Computed values

With r2SCAN, we obtain for PtSe (platinum selenide) (space group P42/mmc, tetragonal) a m_e* (DOS) of 0.66 mₑ, an effective density of states at the conduction band edge at 300 K of 1.4e+19 per cm³, a gap to the next-higher conduction band of 1.74 eV, an effective mass of holes of 0.61 mₑ, a m_dh* of 1.2 mₑ and a N_v at 300 K of 3.5e+19 per cm³.
With r2SCAN, we obtain for RbAuF2 (rubidium gold fluoride) (space group P63/mmc, hexagonal) a m_e* (DOS) of 1.2 mₑ, an effective density of states at the conduction band edge at 300 K of 3.4e+19 per cm³, a gap to the next-higher conduction band of 0.49 eV, an effective mass of holes of 3.3 mₑ, a m_dh* of 12 mₑ and a N_v at 300 K of 1.1e+21 per cm³.